* PdAu2Zn4 intermetallic (Cmmm): r2SCAN formation enthalpy -0.28 eV/atom
* Rb4K2Fe2O5 (rubidium potassium iron oxide) (C2/m): r2SCAN+U spacing between the uppermost valence band and the next one of like spin 0.00 eV
* BaPt3GaSi (barium platinum gallium silicide) (Cmcm): r2SCAN abs. cross section per particle volume (small sphere in water, 400–700 nm) 19 μm²/μm³, abs. cross section per particle volume (small sphere in water, 700–1350 nm) 7.6 μm²/μm³
* CrSb(PO4)2 (P21/m): r2SCAN+U density-of-states mass of conduction electrons 13 m_0, effective density of states in the conduction band at 300 K 1.2e+21 cm⁻³, energy distance to the next-lowest conduction band with the same spin orientation 0.00 eV, hole effective mass 4.3 m_0, density-of-states mass m_d* for holes 6.4 m_0, effective density of states at the valence band edge at 300 K 4e+20 cm⁻³
* Sr4Ta3O10 (strontium tantalum oxide) (I4/mmm): r2SCAN luminous transmittance T_lum for a 10 nm thin film 91 %, spectral extent of optical hyperbolicity 0.00 eV, ⟨ε_2^inter⟩ (800–2500 nm) 9.2
* Cs3GaAs2 (cesium gallium arsenide) (P21/c): r2SCAN+rVV10 shifted to the HSE06 gap computed excess of the optical onset over the energy gap 0.16 eV, photon energy hν at the 10 per micron onset of direct absorption 2.38 eV, α_dir(589 nm) 3.8 per μm, photovoltaic efficiency limit of a 0.5 μm film from direct optical transitions 25.3 %
* ScNiAl2 intermetallic (Cmcm): r2SCAN abs. cross section per particle volume (small sphere in water, 400–700 nm) 18 μm²/μm³, abs. cross section per particle volume (small sphere in water, 700–1350 nm) 4.6 μm²/μm³
* C2H6ClN3OS (P21/c): r2SCAN + spin-orbit coupling r2SCAN+SOC band gap 3.90 eV
* Mg2Ir5ZnP2 (magnesium iridium zinc phosphide) (P4/mbm): r2SCAN ε″ (interband, 0.5 eV) 94, ε″ (interband, 0.75 eV) 49, ε″ (interband, 1 eV) 27, ε″ (interband, 1.25 eV) 27, ε″ (interband, 1.5 eV) 19, ε″ (interband, 2 eV) 15
* Ta2CrMn8Al intermetallic (Cm): r2SCAN B_0 84 GPa
* palladinite (palladous oxide): r2SCAN B_0 180 GPa
* KO3 (I4/mcm): HSE06 computed direct gap E_g^dir 3.38 eV
* ordered BaPt3Sn0.5Si0.5 (C2/m): r2SCAN second-order elastic constant C46 -9.8 GPa
* HfPd6Ga intermetallic (P4/mmm): r2SCAN per-atom electron population of the occupied Hf(5d) states 2.7, normalized first moment of the occupied Hf 5d projected density of states about E_F -3.13 eV, per-atom electron population of the occupied Pd(4d) states 9.3, normalized first moment of the occupied Pd 4d projected density of states about E_F -2.88 eV, per-atom electron population of the occupied Ga(4s) states 1.3, normalized first moment of the occupied Ga 4s projected density of states about E_F -6.20 eV
* Hf4TaRu5 (P4/mmm): r2SCAN reflectivity at 450 nm 49 %, reflectivity at 550 nm 49 %, reflectivity at 633 nm 51 %, reflectivity at 650 nm 50 %
* Y3Pd2In2 intermetallic (Cmmm): r2SCAN spontaneous magnetization 0.008 T, electron spin polarisation at ε_F -1 %
* PdAl4Si (R-3m): r2SCAN modulus of elasticity in shear 37.2 GPa, Young's modulus 99.2 GPa, Poisson's ratio ν 0.33, calculated density 3.84 g/cc, incompressibility K 99.2 GPa, universal elastic anisotropy index 1.4
* La3PrZr4O14 (R-3m): r2SCAN electron mass m* in the basal (ab) plane 1.1 m_0, c-axis electron effective mass 1.3 m_0
* Sr2PdZn3 (Fmmm): r2SCAN ⟨q_Bader⟩(Sr) 1.36 e, ⟨q_Bader⟩(Pd) -1.19 e, ⟨q_Bader⟩(Zn) -0.51 e
* Au2AgSn intermetallic (Fm-3m): r2SCAN ħω_p (intraband, unscreened) 5.97 eV, lowest plasmon excitation energy 10.90 eV, plasmonic FOM (−Re ε/Im ε) at 633 nm 0.37, percentage of solar radiation absorbed by an opaque slab 29 %, luminous transmittance T_lum for a 10 nm thin film 12 %, ⟨ε_2^inter⟩ (800–2500 nm) 38
* Y4SbTe3 (I4/mmm): r2SCAN+rVV10 abs. cross section per particle volume (small sphere in water, 400–700 nm) 14 μm²/μm³, abs. cross section per particle volume (small sphere in water, 700–1350 nm) 25 μm²/μm³
* PbFe(SeO4)2 (C2/m): r2SCAN+U maximum integrated spin magnetization within an atomic sphere 3.44 μ_B
* TiCu2Au2 intermetallic (C2/m): r2SCAN real part of the dielectric function at 633 nm 3.4, dielectric loss factor ε″ at 633 nm wavelength 22
* BaY2ZnS5 (barium yttrium zinc sulfide) (I4/mcm): r2SCAN shifted to the HSE06 gap computed excess of the optical onset over the energy gap 0.86 eV, photon energy hν at the 10 per micron onset of direct absorption 3.51 eV, α_dir(589 nm) 0.00 per μm, photovoltaic efficiency limit of a 0.5 μm film from direct optical transitions 4.9 %